First-principles data

| crystal | symmetry | system | theory | remark | highest optical phonon frequency at Γ [cm⁻¹] |
|---|---|---|---|---|---|
| lithium strontium antimonide LiSrSb | P6₃/mmc | - | SevenNet-l3i5+D3(BJ) (machine-learned potential) | without LO-TO splitting | 347 |
| Tl₂Ga₂S₃Te | P3m1 | at 1.5 GPa | LDA | without LO-TO splitting | 286 |